Computed values

DFT-r2SCAN predicts that TlHf2N (No. 194) has a formation energy per atom of -1.00 eV/atom.

DFT-r2SCAN gives Hf15YbGe16 (No. 8) (spin-restricted) a V/N of 18.4 Å3/atom.

r2SCAN+rVV10 predicts that the (210) facet of ordered Mg0.2Cd0.8S (No. 82) has a surface energy σ of 0.62 J/m2.

PBEsol against the same mixture relaxed again gives Sn2CuSb3 (No. 9) (compare: mixture) an energy above the competing phase assemblage at the GGA-PBEsol level of 82 meV per atom.

DFT-HSE06 predicts that GaAgTeSe (No. 24) has a p-type Fermi surface complexity factor calculated with the HSE06 hybrid functional of 0.8, a smallest principal hole effective mass (HSE06) of 0.39 m0, a HSE06-calculated hole mass mh along the highest-mass direction of 0.66 m0, a HSE06 minimum direct VB1–VB2 splitting near the VBM of 0.09 eV, an assured hole complexity factor calculated with the HSE06 hybrid functional of 0.8 and an assured m*_DOS,h (HSE06) of 0.41 m0.

DFT-r2SCAN gives a neutral missing Ni atom (V_{Ni}) in Ni6CoZr2 (No. 12) a vacancy-induced change in total magnetic moment of -0.39 μB.

DFT-r2SCAN predicts that a dilute solid solution of manganese in TiAlN2 (No. 166) has a Mn solution enthalpy of -0.42 eV, a dissolution energy of manganese at saturation of -0.13 eV and a V(cell with one Mn solute) − V(pristine cell) of 4.0 Å^3.

r2SCAN+rVV10 predicts that HfGeS3 (No. 62) has a calculated density of 5.02 g/cm3, an energy relative to competing phases of 5 meV per atom and a cohesive energy Ec of 5.19 eV/atom.

an optimally tuned hybrid with spin-orbit coupling gives orthorhombic perovskite GaLaO3 a calculated band-gap energy of 5.97 eV. In the lab, it shows a band gap of 4.4 eV (orthorhombic perovskite).

DFT-r2SCAN gives HfTi2C3 (Immm) a bulk modulus K of 252 GPa.

DFT-PBEsol predicts that ZnZr3N (No. 63) has a formation energy per atom of -1.00 eV/atom.

HSE06+D3 gives GaZnAgS3 (No. 122) a net spin moment of 0.00 μ_B/atom.

DFT-r2SCAN predicts that the (10-11) facet of K7Cs2 (No. 166) (remark: perhaps lowered by a distortion) has a surface energy σ of 0.09 J/m2.

an optimally tuned hybrid with spin-orbit coupling predicts that Sr3Ta4O12F2 (R-3m) has a calculated band-gap energy of 5.57 eV.

r2SCAN+U gives Ba3NiO4 (R-3) a calculated direct band gap of 2.32 eV.

DFT-HSE06 predicts that MoTbB4 (No. 55) (remark: 4f moments left out) has a net spin moment of 0.00 μ_B/atom.